Q: What does r²SCAN give for orthorhombic Y<sub>3</sub>AsO<sub>7</sub> (space group Cmcm) (remark: has imaginary modes)?
A: The most imaginary phonon frequency is -31 cm-1 and the highest phonon frequency is 751 cm-1.

Task: estimate the r2SCAN+rVV10 result for monoclinic Sr<sub>2</sub>GeSe<sub>3</sub> (space group C2/c) (remark: has imaginary modes).
Answer: most imaginary phonon frequency -65 cm-1, highest phonon frequency 221 cm-1 and highest longitudinal phonon frequency at gamma 221 cm-1

Task: estimate the r2SCAN+rVV10 result for KAg3Te2 (space group C2/m) (remark: has imaginary modes).
Answer: most imaginary phonon frequency -11 cm-1, highest phonon frequency 169 cm-1 and highest longitudinal phonon frequency at gamma 161 cm-1

Task: estimate the r2SCAN+rVV10 result for orthorhombic Sr<sub>3</sub>GeO (space group Imma) (remark: has imaginary modes).
Answer: most imaginary phonon frequency -24 cm-1, highest phonon frequency 379 cm-1 and highest longitudinal phonon frequency at gamma 360 cm-1

Q: What does r²SCAN give for cubic Ca<sub>6</sub>Si<sub>2</sub>NF (space group Fm-3m) (remark: has imaginary modes)?
A: The most imaginary phonon frequency is -57 cm-1, the highest phonon frequency is 502 cm-1 and the highest longitudinal phonon frequency at gamma is 494 cm-1.

Task: estimate the r2SCAN+U result for triclinic SrCo<sub>2</sub>SbF<sub>8</sub> (space group P-1) (remark: has imaginary modes).
Answer: most imaginary phonon frequency -218 cm-1

Q: What does r2SCAN+rVV10 give for trigonal Bi<sub>2</sub>In<sub>2</sub>Se<sub>5</sub> (space group P-3m1) (remark: has imaginary modes)?
A: The most imaginary phonon frequency is -37 cm-1.

Task: estimate the r²SCAN result for ZnTa2N4 (space group Fd-3m) (remark: has imaginary modes).
Answer: most imaginary phonon frequency -149 cm-1 and highest phonon frequency 758 cm-1

Task: estimate the r²SCAN result for tetragonal CaCu<sub>2</sub>F<sub>11</sub> (space group I4/mcm) (remark: has imaginary modes).
Answer: most imaginary phonon frequency -233 cm-1

Q: What does r²SCAN give for thortveitite-type In2Ge2O7 (space group C2/m) (remark: has imaginary modes)?
A: The most imaginary phonon frequency is -48 cm-1, the highest phonon frequency is 1062 cm-1 and the highest longitudinal phonon frequency at gamma is 1061 cm-1.

Task: estimate the r2SCAN+rVV10 result for tetragonal CaAl<sub>2</sub>Cl<sub>8</sub> (space group I4<sub>1</sub>/acd) (remark: has imaginary modes).
Answer: most imaginary phonon frequency -13 cm-1 and highest phonon frequency 556 cm-1

Task: estimate the r²SCAN result for hexagonal Ba<sub>3</sub>CaTiWO<sub>9</sub> (space group P6<sub>3</sub>mc) (remark: has imaginary modes).
Answer: most imaginary phonon frequency -75 cm-1, highest phonon frequency 856 cm-1 and highest longitudinal phonon frequency at gamma 856 cm-1

Task: estimate the r²SCAN result for Ba3Sc2O7 (space group I4/mmm) (remark: has imaginary modes).
Answer: most imaginary phonon frequency -104 cm-1

Q: What does r²SCAN give for pyrochlore Sn<sub>2</sub>Ta<sub>2</sub>O<sub>7</sub> (remark: has imaginary modes)?
A: The most imaginary phonon frequency is -268 cm-1 and the highest phonon frequency is 864 cm-1.

Q: What does r2SCAN+rVV10 give for orthorhombic AlSbSe<sub>3</sub> (space group Cmc2<sub>1</sub>) (remark: has imaginary modes)?
A: The most imaginary phonon frequency is -10 cm-1, the highest phonon frequency is 438 cm-1 and the highest longitudinal phonon frequency at gamma is 438 cm-1.

Task: estimate the r²SCAN result for Sr2MgCrN4 (space group Pmmn) (remark: has imaginary modes).
Answer: most imaginary phonon frequency -56 cm-1, highest phonon frequency 951 cm-1 and highest longitudinal phonon frequency at gamma 951 cm-1

Q: What does r2SCAN+U give for Sr4GaMoO8 (space group Cmmm) (remark: has imaginary modes)?
A: The most imaginary phonon frequency is -348 cm-1 and the highest phonon frequency is 833 cm-1.

Q: What does r2SCAN+rVV10 give for CaAg2SnS4 (space group I-42m) (remark: has imaginary modes)?
A: The most imaginary phonon frequency is -27 cm-1, the highest phonon frequency is 376 cm-1 and the highest longitudinal phonon frequency at gamma is 376 cm-1.

Q: What does r²SCAN give for orthorhombic Ag<sub>2</sub>CuF<sub>4</sub> (space group Cmmm) (remark: has imaginary modes)?
A: The most imaginary phonon frequency is -202 cm-1, the highest phonon frequency is 510 cm-1 and the highest longitudinal phonon frequency at gamma is 510 cm-1.

Task: estimate the r²SCAN result for orthorhombic Ca<sub>3</sub>C<sub>3</sub>Cl<sub>2</sub> (space group Cmcm) (remark: has imaginary modes).
Answer: most imaginary phonon frequency -31 cm-1 and highest phonon frequency 1784 cm-1

Q: What does r²SCAN give for cubic Sm<sub>2</sub>Ti<sub>2</sub>O<sub>7</sub> (space group Fd-3m) (remark: has imaginary modes)?
A: The most imaginary phonon frequency is -35 cm-1 and the highest phonon frequency is 784 cm-1.

Task: estimate the r²SCAN result for trigonal MgZnSnF<sub>6</sub> (space group P312) (remark: has imaginary modes).
Answer: most imaginary phonon frequency -19 cm-1, highest phonon frequency 515 cm-1 and highest longitudinal phonon frequency at gamma 515 cm-1

Task: estimate the r2SCAN+rVV10 result for cubic Rb<sub>3</sub>Bi (remark: has imaginary modes).
Answer: most imaginary phonon frequency -10 cm-1, highest phonon frequency 90 cm-1 and highest longitudinal phonon frequency at gamma 83 cm-1

Task: estimate the r2SCAN+U result for monoclinic Ca<sub>2</sub>NiRhO<sub>6</sub> (space group C2/m) (remark: has imaginary modes).
Answer: most imaginary phonon frequency -130 cm-1

Q: What does r2SCAN+rVV10 give for triclinic NpH<sub>3</sub>CPO<sub>5</sub> (space group P-1) (remark: has imaginary modes)?
A: The most imaginary phonon frequency is -28 cm-1 and the highest phonon frequency is 3144 cm-1.

Task: estimate the r2SCAN+rVV10 result for orthorhombic Sr<sub>2</sub>InSbS<sub>5</sub> (space group Cmc2<sub>1</sub>) (remark: has imaginary modes).
Answer: most imaginary phonon frequency -70 cm-1, highest phonon frequency 363 cm-1 and highest longitudinal phonon frequency at gamma 362 cm-1

Q: What does r²SCAN give for trigonal Rb<sub>9</sub>Au<sub>3</sub>O<sub>2</sub> (space group P-3m1) (remark: has imaginary modes)?
A: The most imaginary phonon frequency is -19 cm-1 and the highest phonon frequency is 283 cm-1.

Q: What does r2SCAN+U give for Sr2NiO4 (space group Fd-3m) (remark: has imaginary modes)?
A: The most imaginary phonon frequency is -54 cm-1.

Task: estimate the r²SCAN result for monoclinic Mg<sub>2</sub>SnNb<sub>2</sub>O<sub>8</sub> (space group C2/c) (remark: has imaginary modes).
Answer: most imaginary phonon frequency -62 cm-1, highest phonon frequency 820 cm-1 and highest longitudinal phonon frequency at gamma 820 cm-1

Task: estimate the r2SCAN+U result for tetragonal K<sub>2</sub>NaNiF<sub>6</sub> (space group I4/mmm) (remark: has imaginary modes).
Answer: most imaginary phonon frequency -27 cm-1, highest phonon frequency 678 cm-1 and highest longitudinal phonon frequency at gamma 678 cm-1

Task: estimate the r2SCAN+rVV10 result for tetragonal Ba<sub>2</sub>Ca<sub>2</sub>Bi<sub>2</sub>S (space group I4/mmm) (remark: has imaginary modes).
Answer: most imaginary phonon frequency -30 cm-1, highest phonon frequency 389 cm-1 and highest longitudinal phonon frequency at gamma 389 cm-1

Q: What does r²SCAN give for tetragonal KNaWO<sub>2</sub>F<sub>4</sub> (space group P4/nmm) (remark: has imaginary modes)?
A: The most imaginary phonon frequency is -41 cm-1, the highest phonon frequency is 965 cm-1 and the highest longitudinal phonon frequency at gamma is 965 cm-1.